First-principles data

gaseous Co(NH2)(iPr-amd), name: amido(N,N'-diisopropylacetamidinato)cobalt | ωB97M-V//ωB97X-D3(BJ) | proportion of Co 3d character in the extra electron's orbital in the optimised anion structure 93 % | r_rms of the extra electron's orbital in the relaxed anion 0.9 angstrom